Task: estimate the HSE06 result for RaO in No. 225.
Answer: HSE06 conduction-band complexity factor 3.5, me* (HSE06, lightest direction) 0.49 m_e, effective mass m* of electrons along the axis of largest mass from the HSE06 hybrid functional 0.49 m_e, assured electron Fermi-surface complexity factor Nv*K* at the HSE06 level 3.5, assured electron density-of-states effective mass (HSE06) 1.14 m_e and smallest vertical energy difference, up to 5 eV, between the electron band and the next band near the conduction band edge in HSE06 3.73 eV